Relaxed structures from a DFT study of Zn on Al's site at the Al core of the 90° Shockley partial in AlAs (F-43m)

They can include metastable forms and reference structures, such as a clean host or a free molecule. Learned potentials proposed many of the starting structures, and made any amorphous part.

The defect in the dipole's cell (Al287As288Zn, charge -1), relaxed in r2SCAN:
576
Lattice="19.6482 -19.728 0.0167 22.0094 19.728 -0.0284 0 0 16.0645" pbc="T T T"
As 20.445 -16.851 0.035
Al 22.732 -16.006 0.038
As 15.682 -13.568 0.022
As 22.632 -13.549 0.023
Al 18.003 -12.74 0.023
Al 24.911 -12.671 0.012
As 10.99 -10.275 0.027
As 17.98 -10.276 0.015
As 24.896 -10.227 0.005
Al 13.329 -9.452 0.008
Al 20.301 -9.449 0.012
As 20.345 -6.987 0.005
As 27.233 -6.978 0
Al 29.549 -6.198 0.014
Al 8.683 -6.052 0.024
Al 22.664 -6.15 0.003
As 22.798 -3.689 -0.003
As 29.614 -3.738 0.005
As 8.695 -3.543 0.03
Al 3.848 -2.863 0.033
As 18.533 -0.434 -0.001
Al 20.865 0.423 -0.002
As 35.481 2.822 0.013
As 21.167 2.876 -0.007
As 7.583 3.044 0.012
Al 23.509 3.717 -0.003
Al 37.8 3.695 0.002
As 16.695 6.13 -0.007
As 30.647 6.116 0.02
As 23.628 6.18 -0.001
Al 19.003 6.969 -0.005
Al 25.967 6.997 0.007
Al 32.988 6.958 0.004
As 12.154 9.433 -0.012
As 19.049 9.429 0
As 26.017 9.471 0.003
Al 14.464 10.213 0.007
Al 21.355 10.27 -0.002
Al 28.35 10.307 0.012
As 14.444 12.649 0.033
As 21.332 12.733 -0.003
As 28.359 12.795 0.001
Al 16.73 13.487 -0.015
Al 23.642 13.564 -0.002
As 23.545 16.026 -0.004
Al 18.902 16.827 -0.018
As 3.497 -0.409 0.117
Al 1.148 0.424 0.059
Al 7.672 0.65 0.13
Al 30.641 3.629 0.056
Al 31.944 -3.027 0.159
As 32.515 -0.621 0.596
As 34.769 -0.621 1.756
As 12.294 -3.651 1.935
As 14.993 -0.401 1.926
Zn 10.981 0.632 1.859
As 16.982 -16.852 2.033
Al 19.288 -16.018 2.04
As 19.174 -13.56 2.03
As 26.052 -13.467 2.019
Al 14.476 -12.779 2.031
Al 21.48 -12.729 2.031
As 14.479 -10.295 2.024
As 21.454 -10.271 2.019
As 28.332 -10.245 2.003
Al 16.813 -9.46 2.024
Al 30.651 -9.5 2.009
Al 9.827 -9.413 2.037
Al 23.757 -9.428 2.019
As 30.641 -7.072 2.015
As 16.861 -6.989 2.021
As 23.796 -6.975 2.009
As 9.85 -6.913 2.034
Al 19.198 -6.165 2.014
Al 26.107 -6.155 2.007
Al 12.21 -6.119 1.982
As 5.09 -3.651 2.039
As 19.332 -3.702 2.012
As 26.215 -3.698 2
Al 35.163 -3.048 1.998
Al 14.684 -2.85 1.986
Al 21.674 -2.859 2.002
Al 28.536 -2.902 2.017
As 22.009 -0.408 1.987
As 28.857 -0.446 1.956
Al 17.358 0.405 1.965
Al 24.38 0.426 1.954
Al 39.332 0.422 2.002
As 4.223 2.886 2.032
As 17.696 2.853 1.988
As 24.68 2.879 1.989
As 10.869 3.015 2
Al 34.193 3.573 2.015
Al 13.175 3.749 1.994
Al 20.02 3.697 1.993
Al 27.062 3.665 2.007
Al 6.45 3.833 2.045
As 27.135 6.143 2.006
As 34.149 6.076 2.006
As 13.272 6.191 1.996
As 20.15 6.157 2.002
Al 15.58 6.969 2.004
Al 22.469 6.996 2.005
Al 29.483 6.952 2.038
Al 8.707 7.052 1.978
As 15.605 9.413 2.016
As 29.514 9.445 2.018
As 22.52 9.461 2.007
Al 17.9 10.25 2.008
Al 24.843 10.292 2.009
As 17.868 12.704 2.011
As 24.833 12.761 2.006
Al 20.16 13.545 2.003
Al 27.158 13.602 2.01
As 20.052 16.003 1.998
Al 22.339 16.846 1.999
As 22.015 19.302 2.012
Al 32.949 -6.331 2.079
Al 7.43 -2.791 2.058
Al 4.674 0.451 2.103
As 31.765 2.799 2.099
As 32.923 -3.918 2.171
As 7.125 -0.32 2.254
Al 31.154 0.402 2.317
As 11.727 -0.449 3.86
As 38.125 -0.428 3.947
Al 35.72 0.387 3.934
As 20.442 -16.854 4.047
As 15.673 -13.584 4.035
As 22.627 -13.558 4.04
Al 17.996 -12.752 4.036
Al 24.913 -12.705 4.048
As 10.99 -10.288 4.039
As 17.98 -10.289 4.026
As 24.883 -10.26 4.029
Al 20.3 -9.456 4.026
Al 27.188 -9.457 4.018
Al 13.32 -9.434 4.029
As 20.347 -6.996 4.016
As 27.192 -7.022 4.017
As 13.351 -6.948 4.019
Al 29.505 -6.277 4.022
Al 22.663 -6.152 4.015
Al 15.701 -6.136 4.023
Al 8.686 -6.035 4.05
As 29.516 -3.861 4.022
As 15.803 -3.662 4.027
As 22.793 -3.696 4.004
Al 3.821 -2.876 4.038
Al 18.177 -2.863 4.011
Al 25.117 -2.859 4.009
Al 11.185 -2.822 3.978
As 3.475 -0.42 4.048
As 18.46 -0.409 4.004
As 25.431 -0.411 3.985
Al 1.137 0.421 4.026
Al 14.009 0.399 4.023
Al 20.837 0.419 3.986
Al 27.787 0.367 4.019
As 28.207 2.828 4.032
As 35.442 2.84 4.009
As 14.289 2.859 3.98
As 21.168 2.871 3.992
Al 16.592 3.684 4.003
Al 23.515 3.701 3.996
Al 37.781 3.677 4.004
Al 9.823 3.869 4.026
As 16.704 6.142 4.013
As 23.632 6.168 4.004
As 9.835 6.294 3.995
Al 32.984 6.942 4.022
Al 12.152 7.023 4.004
Al 19.01 6.974 4.012
Al 25.97 6.988 4.01
As 19.048 9.433 4.015
As 12.152 9.455 4.008
As 26.019 9.465 4.012
Al 14.467 10.211 4.033
Al 21.353 10.27 4.014
Al 28.352 10.304 4.022
As 21.323 12.731 4.012
As 28.364 12.795 4.016
Al 16.718 13.513 4.026
Al 23.631 13.558 4.01
As 23.523 16.018 4.005
Al 18.878 16.848 3.996
Al 22.732 -16.013 4.063
As 36.276 -3.762 4.052
As 8.713 -3.515 4.067
As 7.539 3.054 4.051
Al 30.614 3.607 4.116
As 30.641 6.1 4.064
As 14.45 12.639 4.066
Al 31.777 -3.033 4.154
Al 8.058 0.679 4.39
As 31.462 -0.647 4.451
Al 10.355 0.625 5.526
As 28.944 -0.536 5.948
As 16.954 -16.865 6.043
As 19.162 -13.574 6.046
Al 14.503 -12.753 6.045
Al 21.469 -12.742 6.049
As 14.492 -10.28 6.031
As 21.443 -10.283 6.036
As 28.329 -10.243 6.03
Al 16.822 -9.456 6.031
Al 30.648 -9.486 6.034
Al 9.827 -9.428 6.049
Al 23.745 -9.438 6.034
As 30.639 -7.056 6.039
As 16.87 -6.991 6.016
As 23.777 -6.988 6.027
Al 19.202 -6.165 6.019
Al 26.087 -6.176 6.025
Al 12.194 -6.1 6.042
As 5.018 -3.71 6.043
As 19.335 -3.706 6.004
As 26.174 -3.731 6.021
Al 21.67 -2.862 6.007
Al 28.477 -2.918 6.015
As 34.839 -0.456 6.011
As 21.977 -0.412 5.983
Al 17.345 0.411 6.047
Al 24.314 0.431 5.986
Al 39.293 0.406 5.977
As 17.723 2.858 6.007
As 24.657 2.882 6.009
As 10.965 2.971 5.976
Al 13.253 3.749 5.999
Al 20.042 3.692 6.006
Al 27.028 3.688 6.019
As 34.187 6.135 6.03
As 13.284 6.195 6.002
As 20.16 6.155 6.015
As 27.121 6.159 6.025
Al 15.59 6.982 6.025
Al 22.477 6.985 6.014
Al 8.696 7.052 6.013
As 15.609 9.425 6.043
As 22.515 9.448 6.018
As 29.507 9.447 6.035
Al 17.906 10.256 6.024
Al 24.835 10.269 6.02
As 17.873 12.707 6.029
As 24.806 12.733 6.017
Al 20.159 13.56 6.017
Al 27.125 13.559 6.02
As 20.047 16.021 6.008
Al 22.336 16.856 6.012
As 22.022 19.315 6.003
Al 19.267 -16.036 6.053
As 26.051 -13.502 6.065
As 9.843 -6.932 6.052
Al 32.943 -6.282 6.083
As 32.9 -3.859 6.137
As 12.253 -3.615 6.054
Al 35.111 -2.914 6.051
Al 7.325 -2.822 6.058
Al 14.658 -2.811 6.054
As 14.962 -0.358 6.144
Al 4.482 0.419 6.105
As 31.917 2.813 6.122
As 4.205 2.878 6.059
Al 34.254 3.659 6.056
Al 6.462 3.78 6.082
Al 29.47 6.962 6.056
As 6.747 -0.42 6.157
Al 32.517 0.402 6.319
As 10.196 -0.424 7.767
Al 27.803 0.382 7.905
As 17.978 -10.286 8.041
As 24.884 -10.246 8.044
Al 13.322 -9.46 8.042
Al 20.295 -9.454 8.042
Al 27.19 -9.438 8.035
As 13.373 -6.985 8.021
As 20.338 -6.993 8.031
As 27.204 -7 8.035
Al 15.719 -6.169 8.026
Al 22.653 -6.151 8.031
Al 29.516 -6.23 8.045
As 29.544 -3.797 8.033
As 36.267 -3.759 8.045
As 15.854 -3.71 8.009
As 22.775 -3.692 8.023
Al 18.211 -2.878 8.018
Al 25.095 -2.852 8.016
Al 10.845 -2.807 7.96
As 18.566 -0.434 7.99
As 25.423 -0.405 7.992
As 38.268 -0.431 8.022
Al 20.882 0.422 7.996
Al 35.918 0.354 8.049
As 28.198 2.836 8.016
As 35.467 2.816 8.05
As 7.623 2.88 8.042
As 21.179 2.874 8.017
As 14.397 3.017 8.016
Al 23.515 3.707 8.02
Al 37.782 3.682 8.037
Al 9.87 3.794 7.986
Al 16.682 3.76 8.021
As 9.844 6.234 8
As 16.75 6.2 8.031
As 23.627 6.169 8.027
Al 32.978 6.937 8.043
Al 12.154 7.003 8.011
Al 19.046 7.008 8.026
Al 25.961 6.98 8.035
As 12.154 9.437 8.016
As 25.998 9.447 8.034
As 19.066 9.458 8.031
Al 14.458 10.237 8.049
Al 21.368 10.285 8.026
Al 28.327 10.265 8.045
As 21.33 12.743 8.024
As 28.304 12.734 8.034
Al 16.713 13.524 8.032
Al 23.636 13.565 8.026
As 23.527 16.024 8.02
Al 18.881 16.84 8.024
As 20.428 -16.86 8.064
Al 22.717 -16.022 8.074
As 15.678 -13.58 8.054
As 22.623 -13.561 8.058
Al 17.997 -12.75 8.054
Al 24.905 -12.691 8.057
As 10.985 -10.292 8.061
Al 8.614 -6.141 8.061
As 8.526 -3.681 8.071
Al 3.824 -2.867 8.061
As 3.462 -0.418 8.147
Al 1.121 0.413 8.073
Al 7.918 0.402 8.133
Al 30.609 3.583 8.097
As 30.639 6.084 8.059
As 14.431 12.676 8.084
Al 31.834 -3.017 8.168
Al 13.957 0.618 8.245
As 32.156 -0.636 8.481
Al 11.653 0.624 9.407
As 12.272 -3.597 9.898
As 26.062 -13.522 10.043
As 14.478 -10.312 10.05
As 28.333 -10.253 10.033
Al 16.811 -9.473 10.049
Al 30.655 -9.503 10.038
Al 23.747 -9.431 10.048
As 30.649 -7.078 10.038
As 16.864 -7.005 10.039
As 23.778 -6.978 10.041
Al 19.196 -6.171 10.04
Al 26.089 -6.165 10.038
Al 12.2 -6.087 9.992
As 19.332 -3.709 10.033
As 26.173 -3.711 10.03
Al 21.665 -2.859 10.031
Al 28.486 -2.923 10.03
Al 14.712 -2.837 9.997
As 28.739 -0.464 9.982
As 34.715 -0.508 9.966
As 15.275 -0.439 10.024
As 21.968 -0.407 10.023
Al 17.544 0.404 10.031
Al 24.306 0.436 9.996
Al 39.362 0.416 10.034
As 10.962 2.947 9.976
As 17.757 2.864 10.028
As 24.665 2.884 10.033
Al 20.061 3.705 10.033
Al 27.044 3.677 10.034
Al 6.485 3.757 10.021
Al 13.229 3.806 10.001
As 34.141 6.053 10.044
As 13.292 6.239 10.033
As 20.172 6.165 10.034
As 27.128 6.15 10.045
Al 8.702 7.042 9.999
Al 15.602 6.997 10.037
Al 22.483 7 10.037
As 15.614 9.437 10.05
As 22.522 9.462 10.037
Al 17.91 10.265 10.039
Al 24.841 10.288 10.04
As 17.874 12.715 10.038
As 24.819 12.754 10.038
Al 20.165 13.553 10.035
Al 27.141 13.588 10.044
As 20.058 16.007 10.026
Al 22.343 16.846 10.031
As 16.978 -16.859 10.065
Al 19.28 -16.024 10.071
As 19.17 -13.565 10.062
Al 14.469 -12.795 10.062
Al 21.474 -12.734 10.061
As 21.446 -10.275 10.05
Al 9.828 -9.42 10.072
As 9.848 -6.921 10.063
Al 32.936 -6.255 10.123
As 5.05 -3.672 10.073
Al 35.149 -2.9 10.059
Al 7.372 -2.795 10.113
Al 4.668 0.43 10.13
As 31.754 2.748 10.145
As 4.226 2.871 10.057
Al 34.198 3.54 10.061
Al 29.482 6.941 10.071
As 29.514 9.435 10.053
As 22.041 19.301 10.052
As 32.9 -3.823 10.205
As 7.051 -0.343 10.29
Al 31.028 0.367 10.356
As 11.809 -0.392 11.697
Al 35.893 0.388 11.903
Al 24.914 -12.713 12.049
Al 27.184 -9.468 12.042
Al 13.32 -9.441 12.046
As 13.357 -6.956 12.014
As 20.341 -6.994 12.05
As 27.184 -7.035 12.043
Al 29.505 -6.322 12.042
Al 15.712 -6.162 12.042
Al 22.655 -6.152 12.048
As 29.492 -3.91 12.02
As 15.834 -3.699 12.024
As 22.776 -3.695 12.043
Al 18.201 -2.872 12.038
Al 25.096 -2.867 12.038
Al 11.228 -2.772 11.964
As 25.356 -0.411 12.031
As 38.255 -0.424 12.031
Al 14.108 0.379 11.986
Al 27.67 0.408 11.957
As 14.307 2.857 11.992
As 21.181 2.879 12.049
Al 16.606 3.683 12.023
Al 23.517 3.717 12.042
Al 37.796 3.689 12.039
Al 9.849 3.829 11.982
As 16.716 6.141 12.04
As 23.635 6.182 12.046
As 9.849 6.263 11.998
Al 12.154 7.033 12.033
Al 19.019 6.975 12.039
Al 25.971 7.003 12.047
As 19.056 9.432 12.042
As 12.152 9.464 12.044
As 26.022 9.478 12.048
Al 21.359 10.272 12.045
As 21.33 12.731 12.043
As 28.373 12.807 12.046
Al 23.636 13.56 12.046
As 23.531 16.019 12.043
Al 18.905 16.849 12.034
As 20.445 -16.855 12.079
Al 22.735 -16.018 12.077
As 15.684 -13.575 12.067
As 22.626 -13.562 12.068
Al 18.002 -12.746 12.067
As 10.989 -10.291 12.074
As 17.981 -10.284 12.059
As 24.88 -10.268 12.05
Al 20.298 -9.454 12.057
Al 8.698 -6.019 12.074
As 36.299 -3.759 12.054
As 8.741 -3.495 12.083
Al 3.827 -2.874 12.079
As 3.498 -0.418 12.105
As 18.569 -0.427 12.079
Al 1.161 0.422 12.073
Al 20.895 0.425 12.059
As 28.195 2.838 12.065
As 35.478 2.838 12.052
As 7.571 3.004 12.056
Al 30.622 3.595 12.146
As 30.641 6.09 12.102
Al 32.985 6.939 12.052
Al 14.467 10.226 12.06
Al 28.356 10.315 12.052
As 14.454 12.659 12.085
Al 16.729 13.521 12.051
Al 31.718 -3.039 12.217
Al 8.137 0.624 12.362
As 31.204 -0.621 12.723
Al 10.489 0.622 13.472
As 28.911 -0.606 13.809
As 34.896 -0.468 13.936
Al 12.219 -6.123 14.039
As 12.314 -3.654 14.01
As 19.338 -3.707 14.049
As 26.167 -3.741 14.049
Al 28.487 -3.022 14.023
Al 14.705 -2.87 14.044
Al 35.152 -2.932 14.045
Al 39.379 0.422 14.029
As 17.703 2.856 14.048
As 10.937 2.993 13.978
Al 13.229 3.744 13.993
Al 27.024 3.703 14.05
Al 6.458 3.815 14.039
As 13.281 6.188 14.029
Al 8.71 7.045 14.015
Al 15.586 6.971 14.046
As 17.886 12.69 14.047
As 20.07 16.009 14.042
As 16.974 -16.855 14.082
Al 19.283 -16.024 14.087
As 19.169 -13.564 14.079
As 26.054 -13.479 14.074
Al 14.511 -12.742 14.072
Al 21.476 -12.736 14.076
As 14.494 -10.27 14.059
As 21.445 -10.277 14.068
As 28.337 -10.246 14.052
Al 16.826 -9.453 14.065
Al 30.653 -9.483 14.071
Al 9.831 -9.414 14.081
Al 23.748 -9.439 14.058
As 30.649 -7.05 14.073
As 16.871 -6.991 14.053
As 23.777 -6.988 14.056
As 9.858 -6.913 14.077
Al 32.956 -6.285 14.107
Al 19.204 -6.166 14.057
Al 26.09 -6.19 14.055
As 5.064 -3.682 14.081
Al 21.674 -2.861 14.056
Al 7.395 -2.823 14.101
As 15.057 -0.426 14.077
As 21.996 -0.411 14.069
Al 4.528 0.434 14.145
Al 17.409 0.406 14.069
Al 24.321 0.445 14.055
As 4.217 2.887 14.081
As 24.658 2.895 14.055
Al 20.028 3.697 14.051
Al 34.289 3.678 14.073
As 34.196 6.149 14.061
As 20.154 6.157 14.053
As 27.123 6.172 14.061
Al 22.473 6.994 14.054
Al 29.472 6.978 14.084
As 15.611 9.414 14.063
As 22.52 9.457 14.055
As 29.511 9.464 14.066
Al 17.909 10.242 14.051
Al 24.842 10.284 14.057
As 24.824 12.75 14.054
Al 20.17 13.549 14.051
Al 27.148 13.582 14.054
Al 22.355 16.852 14.052
As 22.077 19.314 14.061
As 32.928 -3.851 14.156
As 6.853 -0.399 14.204
As 31.952 2.818 14.163
Al 32.649 0.429 14.393
As 11.288 -0.32 15.726
Al 35.975 0.38 15.938
As 36.297 -3.796 16.041
Al 11.119 -2.768 15.99
As 25.545 -0.407 15.989
As 38.293 -0.437 16.038
Al 13.78 0.433 15.981
Al 27.943 0.414 15.958
As 14.234 2.869 16.036
As 28.237 2.861 16.029
Al 9.887 3.824 16.014
As 9.838 6.255 16.025
Al 12.155 6.998 16.042
Al 27.208 -9.426 16.061
As 13.376 -6.98 16.051
Al 15.723 -6.167 16.065
As 15.85 -3.707 16.058
Al 18.207 -2.883 16.06
Al 25.127 -2.853 16.057
Al 16.563 3.67 16.051
